According to PET-OMat-S (machine-learned potential), ZrSnGe<sub>3</sub>SiN<sub>8</sub> in Pm has a lowest optical phonon at the zone centre (negative if imaginary) of -41.80 cm⁻¹.
According to HSE06@PBE, Ge<sub>3</sub>SiO<sub>8</sub> in P2 (uniaxially strained by +3% along [100]) has a calculated smallest direct gap of 3.824 eV.
According to PBEsol, Ga<sub>2</sub>AlP<sub>3</sub> in Cc (uniaxially strained by +1.5% along [001]) has an energy relative to the unstrained cell of 1.807 meV/atom and a uniaxial stress, positive in tension of 1.980 GPa.
At the MACE-MPA-0 (machine-learned potential) level, Fe<sub>2</sub>GaSi in P-6m2 shows a formation energy of -0.24 eV per atom.
At the r2SCAN level, Li<sub>2</sub>NbBiSe<sub>6</sub> in R-3 shows a calculated band gap of 0.00 eV.
According to r2SCAN, Si<sub>3</sub>GeSn<sub>2</sub> in Imm2 (+2% biaxial (001) strain at constant perpendicular cell length) (remark: doubtful) has a density of states within about 0.2 eV of the Fermi level of 0.031 states/eV per atom.
At the LDA level, Li<sub>5</sub>AgCl<sub>6</sub> in C2/m (biaxial ε<sub>∥</sub> = +1%, (010) plane) shows a lattice constant a of 18.82 Å, a lattice constant b of 3.534 Å, a lattice constant c of 6.267 Å, a density of 3.000 g/cm³, a mean distance to the nearest neighbour of 2.506 Å and a shortest distance from Cl to its first shell of neighbours of 2.468 Å.
At the LDA level, a 2D sheet of Ga<sub>4</sub>SeS<sub>3</sub> (uniaxially strained in-plane by +1.6%, normal to a shortest lattice vector, remaining dimensions unchanged) shows an electron effective mass of 0.19 electron masses.